DFT results

B3Se2S (P-3m1); r²SCAN+rVV10; net moment: 0.0 μB per atom